Compound  Space group  Case  Method  Remark  Result
YF3  P63/m  Tm replacing Y (Tm_Y), in the growth regime where the defect forms most readily  r2SCAN with HSE06 band edges  -  midgap formation energy 0.20 eV
cubic Y2O3  Ia-3  F–Ge defect pair (F_O–Ge_Y)  hybrid DFT (HSE06)  shallow levels aren't counted  highest stable charge state 2 e